Simulation summary

Task: estimate the GW (G0W0@PBE) result for monoclinic Ge₂PbSe₄Sn (No. 6) (+2.25% (001) biaxial strain).
Answer: calculated minimum direct energy gap 1.071 eV

Task: estimate the revPBE+D3 result for monoclinic O₄SiSn (No. 14).
Answer: calculated minimum direct energy gap 2.030 eV

Task: estimate the DFT (PBE) result for trigonal Al₂LuO₆Y (No. 164) (+1.6% (101̄0) biaxial strain).
Answer: calculated minimum direct energy gap 3.726 eV

Task: estimate the HSE06@PBE result for trigonal Mo₄SSe₇ (No. 156) (-0.5% (0001) biaxial strain).
Answer: calculated minimum direct energy gap 1.670 eV